| Compound | Symmetry | Case | Functional | Remark | Result |
|---|---|---|---|---|---|
| triclinic MnSc$_{2}$S$_{2}$Se$_{2}$ | P1 | - | hybrid DFT (HSE06) | doubtful: two programs disagree under PBEsol | mean distance to the nearest neighbour 2.479 Å |
| tetragonal intermetallic Cr$_{3}$MnGa$_{2}$ | P4mm | - | hybrid DFT (HSE06) | - | volume 11.9 Å³/atom |
| rhombohedral Y$_{2}$LuAlS$_{6}$ (yttrium lutetium aluminum sulfide) | R3 | - | DD-r2SCANH | - | calculated smallest direct gap 3.904 eV |
| rhombohedral intermetallic AlLaAg$_{2}$ | R$\bar{3}$m | - | hybrid DFT (HSE06) | - | bulk modulus 64 GPa |
| hexagonal MoVS$_{2}$Se$_{2}$ | P$\bar{6}$m2 | - | rVV10 | - | bulk modulus 50 GPa |
| Y2SnSe | R-3m | - | DFT (r2SCAN) | - | elastic constant C13 45.73 GPa; elastic constant C33 101.9 GPa; elastic constant C44 53.83 GPa; Poisson's ratio (Hill average) 0.266; longitudinal speed of sound in a polycrystal 4.324 km/s; transverse speed of sound in a polycrystal 2.440 km/s |
| Al3PAs2 | Imm2 | at 2 GPa | DFT (r2SCAN) | without LO-TO splitting | highest zone-center phonon 437 cm-1 |
| triclinic Cs$_{2}$Bi$_{2}$O$_{5}$ (cesium bismuth oxide) | P1 | -0.75% uniaxial strain along [100] | DFT (r2SCAN) | - | long-wavelength refractive index (mean over directions) 1.909 |